{"formula": "tetragonal ordered CdTe₀.₂S₀.₈", "sg": "I4̄m2, no. 119", "xc": "r2SCAN+rVV10", "shallow-donor binding energy in the hydrogenic effective-mass approximation [meV]": 20.8, "aB* of a hydrogen-like donor [Å]": 36.1, "static relative permittivity εr screening a point charge": 9.6}
{"formula": "monoclinic K₃GaO₃", "sg": "C2/m, no. 12", "xc": "DFT-r2SCAN", "shallow-donor binding energy in the hydrogenic effective-mass approximation [meV]": 151.0, "aB* of a hydrogen-like donor [Å]": 6.5, "static relative permittivity εr screening a point charge": 8.1}